Computed values

Experimentally, unstrained YNbO4 (C2/c) has a band gap of 4.1 eV. We ran GGA-PBEsol on tetragonal YNbO$_4$ (-2% isotropic strain within the (001) plane) and found that its calculated band gap is 3.86 eV. We ran HSE on SiSb$_4$S$_7$ (P$\bar{3}$m1) and found that its calculated band gap is 0.67 eV.